crystal  symmetry  system  functional  remark  result
monoclinic HfO₂  -  In incorporated on the Hf sublattice neighboring F incorporated on the O sublattice, charge -1, spin 1/2, on the O site with 3 Hf at a mean 2.08 Å, about C1 symmetry, nucleus: O with 3 Hf at 2.11 to 2.20 Å and 1 In at 2.29 Å, 2.29 Å from the atom with the most spin  PBEsol on HSE06 geometries  this charge is never the stable one  ¹⁷O hyperfine coupling (A_xx + A_yy + A_zz)/3 -36.4 MHz; anisotropic ¹⁷O hyperfine coupling constant b (A∥ = a + 2b) -2.73 MHz; eQV_zz/h at the ¹⁷O nucleus 0.62 MHz; ∫(ρ↑ − ρ↓) dV over the atom's Voronoi cell 0.034 electrons
sapphire (Al₂O₃)  -  Zr incorporated on the Al sublattice neighboring F incorporated on the O sublattice, charge +1, spin 1/2, about C1 symmetry, nucleus: O with 3 Al at 1.84 to 1.95 Å and 1 Zr at 2.08 Å, 2.08 Å from the atom with the most spin  DD-PBE0 on HSE06 geometries  -  ¹⁷O hyperfine coupling (A_xx + A_yy + A_zz)/3 -0.24 MHz; anisotropic ¹⁷O hyperfine coupling constant b (A∥ = a + 2b) -4.42 MHz; eQV_zz/h at the ¹⁷O nucleus -2.46 MHz; ∫(ρ↑ − ρ↓) dV over the atom's Voronoi cell 0.048 electrons
cubic Y2O3  Ia-3  Al on Y's site next to Ge on Y's site, charge 0, spin 1/2, on the Y site with 6 O at a mean 2.28 Å and the Y site with 6 O at a mean 2.28 Å, about C1 symmetry, nucleus: O with 1 Ge at 1.89 Å and 3 Y at 2.37 to 2.47 Å, 1.89 Å from the atom with the most spin  DD-PBE0 on HSE06 geometries  this charge is never the stable one  ¹⁷O hyperfine coupling (A_xx + A_yy + A_zz)/3 -64.3 MHz; anisotropic ¹⁷O hyperfine coupling constant b (A∥ = a + 2b) -16.7 MHz; eQV_zz/h at the ¹⁷O nucleus -4.99 MHz; ∫(ρ↑ − ρ↓) dV over the atom's Voronoi cell 0.104 electrons
hafnium zirconium oxide (HfZrO₄)  Pc, No. 7  Ga incorporated on the Hf sublattice neighboring Al incorporated on the Zr sublattice, polar orthorhombic phase, Hf and Zr in alternate (001) planes, charge -1, spin 1/2, about C1 symmetry, nucleus: O with 1 Zr at 2.02 Å and 2 Hf at 2.02 to 2.11 Å, 2.82 Å from the atom with the most spin  HSE06  this charge is never the stable one  ¹⁷O hyperfine coupling (A_xx + A_yy + A_zz)/3 -3.44 MHz; anisotropic ¹⁷O hyperfine coupling constant b (A∥ = a + 2b) -2.98 MHz; eQV_zz/h at the ¹⁷O nucleus -1.03 MHz; EFG asymmetry parameter η 0.83; ∫(ρ↑ − ρ↓) dV over the atom's Voronoi cell 0.015 electrons; N_s↑ − N_s↓ in the atom's PAW sphere 0.001 electrons
β-Ga₂O₃  C2/m, No. 12  Li incorporated on the Ga sublattice, charge +1, spin 3/2, on the Ga site with 4 O at a mean 1.84 Å, about Cs symmetry, nucleus: O with 3 Ga at 1.85 to 2.01 Å, 4.91 Å from the atom with the most spin, mean of 2 alike  PBEsol on HSE06 geometries  the ground state is unsure  ¹⁷O hyperfine coupling (A_xx + A_yy + A_zz)/3 -9.15 MHz; anisotropic ¹⁷O hyperfine coupling constant b (A∥ = a + 2b) -11.0 MHz; eQV_zz/h at the ¹⁷O nucleus 2.07 MHz; ∫(ρ↑ − ρ↓) dV over the atom's Voronoi cell 0.204 electrons
anatase (TiO₂)  -  Co incorporated on the Ti sublattice, charge 0, spin 1/2, about C2v symmetry, nucleus: O with 1 Co at 1.88 Å and 2 Ti at 1.94 to 2.00 Å, 1.88 Å from the atom with the most spin, mean of 2 alike  HSE06  a lower, rearranged state exists  ¹⁷O hyperfine coupling (A_xx + A_yy + A_zz)/3 -6.81 MHz; anisotropic ¹⁷O hyperfine coupling constant b (A∥ = a + 2b) -6.50 MHz; eQV_zz/h at the ¹⁷O nucleus -5.99 MHz; EFG asymmetry parameter η 0.38; ∫(ρ↑ − ρ↓) dV over the atom's Voronoi cell 0.009 electrons; N_s↑ − N_s↓ in the atom's PAW sphere 0.001 electrons
monoclinic ZrO₂  P2₁/c, No. 14  N incorporated on the O sublattice neighboring F incorporated on the O sublattice, charge -1, spin 1/2, on the O site with 4 Zr at a mean 2.21 Å and the O site with 3 Zr at a mean 2.09 Å, about C1 symmetry, nucleus: O with 4 Zr at 2.14 to 2.30 Å, 2.14 Å from the atom with the most spin  HSE06  -  ¹⁷O hyperfine coupling (A_xx + A_yy + A_zz)/3 0.44 MHz; anisotropic ¹⁷O hyperfine coupling constant b (A∥ = a + 2b) -6.43 MHz; eQV_zz/h at the ¹⁷O nucleus 0.31 MHz; EFG asymmetry parameter η 0.66; ∫(ρ↑ − ρ↓) dV over the atom's Voronoi cell 0.076 electrons; atomic p spin population ρ_p (PAW sphere) 0.016 electrons